First-principles data

HfSnO$_3$ [No. 167] | HSE06 | calculated energy gap 2.92 eV
ZnAg$_4$La [No. 65] | MACE-MPA-0 (machine-learned potential) | average volume per atom 21.1 Å^3/atom
inverse Heusler Fe2CoSi [F-43m], +0.75% biaxial strain in the (001) plane | SCAN+rVV10 | average volume per atom 10.7 Å^3/atom
ZnAuCd$_2$Ba [No. 107], lattice parameters set to BaMg$_2$AuZn values | PBEsol | ρ$_{0λ}$ along c 14.25 10⁻¹⁶ Ω m²
Ti$_2$MgSrN$_4$ [No. 99] | GW (G₀W₀@r2SCAN) | calculated minimum vertical band gap 2.081 eV
Ga$_2$AlZr$_6$N$_3$ [No. 12] | MACE-MPA-0 (machine-learned potential) (remark: without LO-TO splitting) | top zone-centre optical mode 416 cm-1
Ga$_2$ScLa [No. 123], uniaxial [001] strain of -0.5% | HISS | calculated energy gap 0.00 eV
ordered Ba$_{0.5}$Sr$_{0.5}$PdSiGe$_2$ [No. 38] | HSE06 (remark: doubtful: it includes the strain energy of another functional's geometry) | formation energy from the elements -0.57 eV per atom
ordered Ba$_{0.25}$Sr$_{0.75}$CaSn [No. 6] | PET-MAD-S 1.6 (machine-learned potential) | v$_t$ (polycrystal) 2.151 km s⁻¹ | elastic-constant Debye temperature T$_D$ 215.6 K
ZnZrMg [No. 129], +1.2% isotropic strain within the (001) plane | PBEsol | electronic density of states near the Fermi level (within about 0.2 eV) 0.603 states/eV per atom | strain-induced change in total energy 1.928 meV per atom | average in-plane normal stress (+ tensile, − compressive) 1.248 GPa
Bi2SnTe [I-42d] | r2SCAN (remark: without LO-TO splitting) | top zone-centre optical mode 120 cm-1
MgGeO$_3$ (magnesium metagermanate) [No. 155] | PBEsol | polycrystalline shear modulus in the Voigt-Reuss-Hill approximation 103.0 GPa | polycrystalline Young's modulus (Hill) 260.7 GPa | elastic stiffness constant C$_{11}$ 323.2 GPa | elastic stiffness constant C$_{12}$ 130.7 GPa | elastic stiffness constant C$_{13}$ 101.3 GPa
Sn$_3$Ge$_2$C [No. 119], uniaxial [001] strain of +1% | HSE06 | electronic density of states near the Fermi level (within about 0.2 eV) 0.055 states/eV per atom | strain-induced change in total energy 0.690 meV per atom | uniaxial stress (tension positive) 0.874 GPa
RhLiF$_4$ [No. 65] | HSE06 | calculated energy gap 3.65 eV
ZrAg$_3$NaTe$_4$ [No. 215] | RS-DDH+SOC | calculated minimum vertical band gap 2.928 eV
MgOCl [No. 12] | HSE06+D3 | lowest ω$_{opt}$(Γ) (< 0 if imaginary) -173.4 cm-1